When Ti on Si's site near the interface of nitrided SiO2 on the polar faces of 4H-SiC (interface 1 of nitrided SiO2 on Si-face 4H-SiC (0001), 3.1 Å into the 4H-SiC) is calculated with HISS (remark: one site in one model), the trap energy ET − EV for the 0/-1 transition, with EV of 4H-SiC is 2.80 eV.